formula & case & functional & remark & result \\
\hline
amorphous SiO2 with 4.1 OH per nm² & reaction Hacac → acac* + H* (by O-H scission, opening one of the surface's Si-O bonds; Hacac = acetylacetone (enol)), 1.45 nm² cell & r2SCAN+rVV10 & one patch of a glass that a learned potential made; the slab has a lower form & r(H–O) for the bond formed, product structure 0.97 Å; r(O–Si) for the bond formed, product structure 1.63 Å \\
amorphous Al2O3 with 7.2 OH per nm² & reaction APTES → C9H22NO3Si* + H* (by N-H scission; APTES = (3-aminopropyl)triethoxysilane), 1.11 nm² cell & r2SCAN+rVV10 & one patch of a glass that a learned potential made; the slab has a lower form & r(H–O) for the bond formed, product structure 0.98 Å; r(N–Al) for the bond formed, product structure 1.80 Å \\